Within r2SCAN+rVV10//rev-vdW-DF2, an adlayer of Cp on Ni/Si-terminated NiSi(111) (periodic surface cell of 1.54 square nanometres) (remark: not checked against measurements) is found to have a ΔE$_{f}$ per adsorbate at 0.6 nm^-2 vs. CH$_{4}$(g) and H$_{2}$(g), mean of 4.70 eV, a ΔE$_{f}$ per adsorbate at 1.3 nm^-2 vs. CH$_{4}$(g) and H$_{2}$(g), mean of 4.75 eV, a ΔE$_{f}$ per adsorbate at 1.9 nm^-2 vs. CH$_{4}$(g) and H$_{2}$(g), mean of 4.80 eV and a ΔE$_{f}$ per adsorbate at 2.6 nm^-2 vs. CH$_{4}$(g) and H$_{2}$(g), mean of 4.84 eV.
an adlayer of atomic O on Al/Co-terminated CoAl(110) (0.91 nm² cell) was studied in r2SCAN+rVV10//rev-vdW-DF2 (remark: not checked against measurements; the surface itself rearranges; at best metastable in rev-vdW-DF2; lies above a mixture of thinner and denser layers in rev-vdW-DF2; the energy of spin polarization is rev-vdW-DF2's; the slab's lower magnetic state isn't used), where its ΔE$_{f}$ per adsorbate at 14.3 nm^-2 vs. O$_{2}$(g), mean equals -3.38 eV.
Rh(211) bearing an EtCp adlayer (periodic surface cell of 1.78 square nanometres) was studied in optB88-vdW//rev-vdW-DF2 (remark: not checked against measurements; a forced packing, past saturation), where its ΔE$_{f}$ per adsorbate at 3.9 nm^-2 vs. CH$_{4}$(g) and H$_{2}$(g), mean equals 5.84 eV.
an adlayer of atomic P on Mo/Si-terminated tetragonal MoSi2(110) (1.25 nm² cell) was studied in RPBE//rev-vdW-DF2 (remark: not checked against measurements; at best metastable in rev-vdW-DF2), where its ΔE$_{f}$ per adsorbate at 16.8 nm^-2 vs. PH$_{3}$(g) and H$_{2}$(g), mean equals 0.06 eV.
Within r2SCAN+rVV10//rev-vdW-DF2, NH$_{2}$-covered Ru(10-15) (periodic surface cell of 1.35 square nanometres) (remark: at best metastable in rev-vdW-DF2; a forced packing, past saturation) is found to have a ΔE$_{f}$ per adsorbate at 17.7 nm^-2 vs. NH$_{3}$(g) and H$_{2}$(g), mean of 0.24 eV.
Within RPBE//rev-vdW-DF2, Cl adatom overlayer on Ni(111) (periodic surface cell of 0.85 square nanometres) (remark: not checked against measurements) is found to have a ΔE$_{f}$ per adsorbate at 9.4 nm^-2 vs. Cl$_{2}$(g), mean of -1.27 eV, a ΔE$_{f}$ per adsorbate at 10.6 nm^-2 vs. Cl$_{2}$(g), mean of -1.09 eV and a ΔE$_{f}$ per adsorbate at 13.0 nm^-2 vs. Cl$_{2}$(g), mean of -0.50 eV.
Al(CH$_{3}$)-covered Mo(321) (periodic surface cell of 1.11 square nanometres) was studied in rev-vdW-DF2 (remark: not checked against measurements), where its integral formation energy per adsorbate at 0.9 nm⁻², Al(s)/CH$_{4}$(g)/H$_{2}$(g) references equals -1.16 eV, its integral formation energy per adsorbate at 3.6 nm⁻², Al(s)/CH$_{4}$(g)/H$_{2}$(g) references equals -1.14 eV, its integral formation energy per adsorbate at 4.5 nm⁻², Al(s)/CH$_{4}$(g)/H$_{2}$(g) references equals -1.10 eV, its integral formation energy per adsorbate at 5.4 nm⁻², Al(s)/CH$_{4}$(g)/H$_{2}$(g) references equals -1.07 eV, its integral formation energy per adsorbate at 8.1 nm⁻², Al(s)/CH$_{4}$(g)/H$_{2}$(g) references equals -0.97 eV and its integral formation energy per adsorbate at 9.0 nm⁻², Al(s)/CH$_{4}$(g)/H$_{2}$(g) references equals -0.85 eV.
Within rev-vdW-DF2, an adlayer of CH3C on Si-terminated Mo5Si3(110) (1.01 nm² cell) (remark: not checked against measurements; at best metastable in rev-vdW-DF2) is found to have a ΔE$_{f}$ per adsorbate at 9.0 nm^-2 vs. CH$_{4}$(g) and H$_{2}$(g), mean of 1.89 eV.
CH$_{3}$C/CoSi$_{2}$(111) adlayer system with Si termination (periodic surface cell of 1.12 square nanometres) was studied in optB88-vdW//rev-vdW-DF2 (remark: not checked against measurements; the surface itself rearranges; lies above a mixture of thinner and denser layers in rev-vdW-DF2), where its ΔE$_{f}$ per adsorbate at 2.7 nm^-2 vs. CH$_{4}$(g) and H$_{2}$(g), mean equals 2.35 eV and its ΔE$_{f}$ per adsorbate at 4.5 nm^-2 vs. CH$_{4}$(g) and H$_{2}$(g), mean equals 2.32 eV.
Within r2SCAN+rVV10//rev-vdW-DF2, OH adsorbed on IrSi(011) with Si termination (axes b < a < c) (periodic surface cell of 1.57 square nanometres) (remark: not checked against measurements; the surface itself rearranges; at best metastable in rev-vdW-DF2) is found to have a ΔE$_{f}$ per adsorbate at 12.7 nm^-2 vs. H$_{2}$O(g) and H$_{2}$(g), mean of -0.70 eV.
Within rev-vdW-DF2, an adlayer of Cp on Sc/Si-terminated ScSi(010) (axes c < a < b) (periodic surface cell of 1.6 square nanometres) (remark: not checked against measurements; at best metastable in rev-vdW-DF2; a forced packing, past saturation; lies above a mixture of thinner and denser layers in rev-vdW-DF2) is found to have a ΔE$_{f}$ per adsorbate at 6.3 nm^-2 vs. CH$_{4}$(g) and H$_{2}$(g), mean of 5.96 eV.
the NH$_{2}$/ZrSi$_{2}$(021) adlayer (Si-terminated substrate, axes c < a < b) (periodic surface cell of 0.92 square nanometres) was studied in rev-vdW-DF2 (remark: not checked against measurements; the surface itself rearranges), where its ΔE$_{f}$ per adsorbate at 8.7 nm^-2 vs. NH$_{3}$(g) and H$_{2}$(g), mean equals -0.73 eV, its ΔE$_{f}$ per adsorbate at 10.9 nm^-2 vs. NH$_{3}$(g) and H$_{2}$(g), mean equals -0.58 eV, its ΔE$_{f}$ per adsorbate at 13.1 nm^-2 vs. NH$_{3}$(g) and H$_{2}$(g), mean equals -0.49 eV and its ΔE$_{f}$ per adsorbate at 14.2 nm^-2 vs. NH$_{3}$(g) and H$_{2}$(g), mean equals -0.45 eV.
an adlayer of CHC on Si-terminated TiSi(210) (axes b < c < a) (0.97 nm² cell) was studied in optB88-vdW//rev-vdW-DF2 (remark: not checked against measurements; the surface itself rearranges; at best metastable in rev-vdW-DF2), where its ΔE$_{f}$ per adsorbate at 10.3 nm^-2 vs. CH$_{4}$(g) and H$_{2}$(g), mean equals 3.57 eV.
Within rev-vdW-DF2, N(CH$_{3}$)$_{2}$/Al$_{3}$Ta(110) adlayer system with Al termination (periodic surface cell of 1.4 square nanometres) (remark: not checked against measurements) is found to have an average formation energy ΔE$_{form}$ per adsorbed species at 0.7 adsorbates/nm², with gaseous CH$_{4}$, NH$_{3}$ and H$_{2}$ as references of 0.61 eV, an average formation energy ΔE$_{form}$ per adsorbed species at 1.4 adsorbates/nm², with gaseous CH$_{4}$, NH$_{3}$ and H$_{2}$ as references of 0.63 eV, an average formation energy ΔE$_{form}$ per adsorbed species at 2.2 adsorbates/nm², with gaseous CH$_{4}$, NH$_{3}$ and H$_{2}$ as references of 0.69 eV, an average formation energy ΔE$_{form}$ per adsorbed species at 2.9 adsorbates/nm², with gaseous CH$_{4}$, NH$_{3}$ and H$_{2}$ as references of 0.73 eV, an average formation energy ΔE$_{form}$ per adsorbed species at 3.6 adsorbates/nm², with gaseous CH$_{4}$, NH$_{3}$ and H$_{2}$ as references of 0.79 eV and an average formation energy ΔE$_{form}$ per adsorbed species at 4.3 adsorbates/nm², with gaseous CH$_{4}$, NH$_{3}$ and H$_{2}$ as references of 0.87 eV.
Within rev-vdW-DF2, OH-covered Cu(111) (periodic surface cell of 0.9 square nanometres) (remark: at best metastable in rev-vdW-DF2) is found to have a ΔE$_{f}$ per adsorbate at 11.1 nm^-2 vs. H$_{2}$O(g) and H$_{2}$(g), mean of 0.09 eV.
Within r2SCAN+rVV10//rev-vdW-DF2, an adlayer of atomic N on Mo/N-terminated β-Mo2N(001) (periodic surface cell of 1.08 square nanometres) (remark: not checked against measurements) is found to have a ΔE$_{f}$ per adsorbate at 0.9 nm^-2 vs. N$_{2}$(g), mean of -1.31 eV, a ΔE$_{f}$ per adsorbate at 5.6 nm^-2 vs. N$_{2}$(g), mean of -1.52 eV, a ΔE$_{f}$ per adsorbate at 11.1 nm^-2 vs. N$_{2}$(g), mean of -0.99 eV, a ΔE$_{f}$ per adsorbate at 12.0 nm^-2 vs. N$_{2}$(g), mean of -0.87 eV, a ΔE$_{f}$ per adsorbate at 13.0 nm^-2 vs. N$_{2}$(g), mean of -0.77 eV and a ΔE$_{f}$ per adsorbate at 14.8 nm^-2 vs. N$_{2}$(g), mean of -0.58 eV.
an adlayer of CHC on Si-terminated NbSi2(10-12) (1.53 nm² cell) was studied in RPBE//rev-vdW-DF2 (remark: not checked against measurements; the surface itself rearranges; at best metastable in rev-vdW-DF2), where its ΔE$_{f}$ per adsorbate at 12.4 nm^-2 vs. CH$_{4}$(g) and H$_{2}$(g), mean equals 4.13 eV.
an adsorbed SiH$_{3}$ layer on the Si-terminated (210) surface of HfSi (lattice constants b < c < a) (periodic surface cell of 1.07 square nanometres) was studied in optB88-vdW//rev-vdW-DF2 (remark: not checked against measurements), where its ΔE$_{f}$ per adsorbate at 0.9 nm^-2 vs. SiH$_{4}$(g) and H$_{2}$(g), mean equals -0.90 eV, its ΔE$_{f}$ per adsorbate at 1.9 nm^-2 vs. SiH$_{4}$(g) and H$_{2}$(g), mean equals -0.89 eV, its ΔE$_{f}$ per adsorbate at 2.8 nm^-2 vs. SiH$_{4}$(g) and H$_{2}$(g), mean equals -0.90 eV, its ΔE$_{f}$ per adsorbate at 3.7 nm^-2 vs. SiH$_{4}$(g) and H$_{2}$(g), mean equals -0.92 eV, its ΔE$_{f}$ per adsorbate at 4.7 nm^-2 vs. SiH$_{4}$(g) and H$_{2}$(g), mean equals -0.81 eV and its ΔE$_{f}$ per adsorbate at 5.6 nm^-2 vs. SiH$_{4}$(g) and H$_{2}$(g), mean equals -0.75 eV.
Within RPBE//rev-vdW-DF2, N adatom overlayer on Ir(211) (periodic surface cell of 1.09 square nanometres) is found to have a ΔE$_{f}$ per adsorbate at 0.9 nm^-2 vs. N$_{2}$(g), mean of -0.33 eV, a ΔE$_{f}$ per adsorbate at 3.7 nm^-2 vs. N$_{2}$(g), mean of -0.07 eV, a ΔE$_{f}$ per adsorbate at 5.5 nm^-2 vs. N$_{2}$(g), mean of 0.13 eV, a ΔE$_{f}$ per adsorbate at 7.3 nm^-2 vs. N$_{2}$(g), mean of 0.33 eV and a ΔE$_{f}$ per adsorbate at 9.1 nm^-2 vs. N$_{2}$(g), mean of 0.49 eV.
CH$_{3}$C adsorbed on Ni-terminated δ-Ni$_{2}$Si(100) (axes b < a < c) (periodic surface cell of 1.05 square nanometres) was studied in rev-vdW-DF2 (remark: not checked against measurements; the surface itself rearranges), where its ΔE$_{f}$ per adsorbate at 7.6 nm^-2 vs. CH$_{4}$(g) and H$_{2}$(g), mean equals 2.39 eV and its ΔE$_{f}$ per adsorbate at 10.5 nm^-2 vs. CH$_{4}$(g) and H$_{2}$(g), mean equals 2.78 eV.
an adlayer of atomic N on Al-terminated Al3Ti(110) (1.4 nm² cell) was studied in RPBE//rev-vdW-DF2 (remark: not checked against measurements; lies above a mixture of thinner and denser layers in rev-vdW-DF2), where its ΔE$_{f}$ per adsorbate at 2.1 nm^-2 vs. N$_{2}$(g), mean equals -0.86 eV and its ΔE$_{f}$ per adsorbate at 4.3 nm^-2 vs. N$_{2}$(g), mean equals -0.76 eV.
an adlayer of atomic F on Si-terminated C54-TiSi2(111) (1.36 nm² cell) was studied in optB88-vdW//rev-vdW-DF2 (remark: not checked against measurements; the surface itself rearranges; may be far too high, as forms that rebuild the surface were set aside), where its ΔE$_{f}$ per adsorbate at 15.4 nm^-2 vs. F$_{2}$(g), mean equals -4.01 eV and its ΔE$_{f}$ per adsorbate at 17.6 nm^-2 vs. F$_{2}$(g), mean equals -3.98 eV.
an adlayer of atomic Br on N-terminated ε-TaN(10-11) (1.12 nm² cell) was studied in r2SCAN+rVV10//rev-vdW-DF2 (remark: not checked against measurements), where its ΔE$_{f}$ per adsorbate at 0.9 nm^-2 vs. Br$_{2}$(g), mean equals -3.34 eV, its ΔE$_{f}$ per adsorbate at 1.8 nm^-2 vs. Br$_{2}$(g), mean equals -3.36 eV, its ΔE$_{f}$ per adsorbate at 3.6 nm^-2 vs. Br$_{2}$(g), mean equals -3.36 eV, its ΔE$_{f}$ per adsorbate at 4.5 nm^-2 vs. Br$_{2}$(g), mean equals -3.10 eV, its ΔE$_{f}$ per adsorbate at 5.4 nm^-2 vs. Br$_{2}$(g), mean equals -2.92 eV and its ΔE$_{f}$ per adsorbate at 6.3 nm^-2 vs. Br$_{2}$(g), mean equals -2.76 eV.
an adlayer of dmap on Al-terminated θ-CuAl2(001) (1.83 nm² cell, dmap: 1-dimethylamino-2-propoxide) was studied in optB88-vdW//rev-vdW-DF2 (remark: not checked against measurements), where its adlayer formation energy per adsorbate at 0.5 nm⁻², from CH$_{4}$(g), H$_{2}$O(g), NH$_{3}$(g) and H$_{2}$(g) equals 1.88 eV, its adlayer formation energy per adsorbate at 1.1 nm⁻², from CH$_{4}$(g), H$_{2}$O(g), NH$_{3}$(g) and H$_{2}$(g) equals 1.95 eV, its adlayer formation energy per adsorbate at 1.6 nm⁻², from CH$_{4}$(g), H$_{2}$O(g), NH$_{3}$(g) and H$_{2}$(g) equals 2.08 eV, its adlayer formation energy per adsorbate at 2.2 nm⁻², from CH$_{4}$(g), H$_{2}$O(g), NH$_{3}$(g) and H$_{2}$(g) equals 2.19 eV, its adlayer formation energy per adsorbate at 2.7 nm⁻², from CH$_{4}$(g), H$_{2}$O(g), NH$_{3}$(g) and H$_{2}$(g) equals 2.32 eV and its adlayer formation energy per adsorbate at 3.8 nm⁻², from CH$_{4}$(g), H$_{2}$O(g), NH$_{3}$(g) and H$_{2}$(g) equals 2.68 eV.